Simulation summary

When MgHg2ZnS4 (R3m) is calculated with r2SCAN+rVV10, the harmonic average of the effective mass of holes over crystal directions is 0.308 m0. We ran DFT-PBEsol on orthorhombic InPd (Pnma) and found that its theoretical density is 10.35 g/cc, its mean nearest-neighbor separation is 2.736 Å, its a is 5.777 Å, its lattice parameter b is 4.480 Å, its c is 5.486 Å and its mean bond length between the In site and its 6 nearest neighbours is 2.775 Å. When AgBC4N4 (P-43m) is calculated with DFT-r2SCAN, the mean atomic volume is 18.9 A^3/atom. When TiV5Sb2 (P-4m2) is calculated with DFT-r2SCAN, the a is 4.959 Å, the c is 4.946 Å, the theoretical density is 7.454 g/cc and the mean nearest-neighbor separation is 2.545 Å.